Calculated properties

Si vacancy near the interface of SiO2 on the polar faces of 4H-SiC (model 4), in 4H-SiC at a depth of 3.8 Å from its C-face (0001̄) interface with SiO₂ (no. 2), 4 C in the site's first shell | HSE06 (remark: one site in one model; this method missed its lab check) | vertical (-1 → -2) level relative to the valence band maximum of 4H-SiC: 2.68 eV | E_relax after vertical transition (-1 → -2): 0.34 eV | vertical (-2 → -1) level relative to the valence band maximum of 4H-SiC: 2.00 eV | E_relax after vertical transition (-2 → -1): 0.34 eV | mass-weighted distortion ΔQ (-1/-2): 0.9 amu^½ Å